Computed values

With r²SCAN, we obtain for HfNb₂Mo [P4/mmm, no. 123] a total DOS at the Fermi energy calculated with SOC of 1.20 per eV per atom.